Within r²SCAN+rVV10, the reaction O-H* + HfCp(OMe)3 → O-Hf(C5H5)(OMe)2* + MeOH (HfCp(OMe)3 = (cyclopentadienyl)trimethoxohafnium) at a full inhibitor layer of bis(dimethylamino)dimethylsilane (bound by SiMe2(NMe2)2 + H* → SiC4H12N* + C2H7N; 2.1 per nm²) on amorphous SiO2 with 4.1 OH per nm² (1.45 nm² cell) (remark: one patch of a glass that a learned potential made; the slab has a lower form) is found to have a shorter reacting H-O distance at the transition state of 1.07 angstrom, a TS H···O distance, longer reacting contact of 1.37 angstrom, a shorter reacting Hf-O distance at the transition state of 2.14 angstrom and a TS Hf···O distance, longer reacting contact of 2.50 angstrom.